DFT results

Compound  Case  Method  Remark  Result
substitutional gallium (Ga_Al) near the interface in an amorphous Al2O3-on-InGa3Zn2O8 stack, both layers amorphous  z = 2.0 Å into a-Al2O3 (z = 0 at interface 2), bonding neighbors: 4 O  r²SCAN  one site in one model; shallow levels aren't counted  stable charge state q at E_F = E_V (amorphous InGa3Zn2O8) 1 e; stable charge state at the CBM of amorphous InGa3Zn2O8 0.00 e
O vacancy with added NH near the a-HfO2/a-InGa3Zn2O8 interface  at a depth of 0.7 Å in amorphous InGa3Zn2O8 from interface 1  TASK  one site in one model; shallow levels aren't counted; the passivant doesn't stay bonded at the defect; the defect moves or rebonds away from this site; includes a wider rearrangement of the stack; a more oxidized form may be more stable  stable charge state q at E_F = E_V (amorphous InGa3Zn2O8) 6 e